Simulation summary

Q: What does MACE-MPA-0 (machine-learned potential) give for Bi substituting for Pb in MgPbF6 [R-3] (1 in 4)?
A: The substitution energy is -0.7 eV.

Task: estimate the DFT-LDA result for a Ge substitutional on Ga (Ge_Ga) in LaGaAl [P6_3/mmc, hexagonal] (1/8 substitution) (remark: doubtful: it includes the strain energy of another functional's geometry).
Answer: substitution energy -0.6 eV